First-principles data

According to DFT (r2SCAN), tetragonal Cu₄Zn₅Al (space group P4/m) has an energy above competing phases of 26 meV/atom and a states at Fermi level of 0.18 per eV per atom.
According to hybrid DFT (HSE06), tetragonal Si₃C₂S₂ (space group P4̄m2) has a calculated band gap of 1.06 eV.
At the DFT (r2SCAN) level, MgZn3GaAsSe4 (space group R3m) shows a net magnetic moment of 0.00 μB/atom.
At the DFT (r2SCAN) level, PtSnO4 (space group P-421m) shows a net magnetic moment of 0.00 μB/atom.
According to r2SCAN+rVV10, cubic KBaBiCdO₆ (space group F4̄3m) has a formation energy of -1.40 eV/atom.
At the r2SCAN+rVV10 level, orthorhombic Zr₅CuAlTe₂ (space group Cmc2₁) shows a formation energy of -0.64 eV/atom.
According to r2SCAN+rVV10, a (0001) slab of rhombohedral Be₂(NH₃)B₂N₂F₄ (space group R3) has a surface energy of 0.21 J/m2.
According to r2SCAN+rVV10, tetragonal Cu₂WTe₄ (space group I4̄2m) has a volume of 27.8 Å³/atom.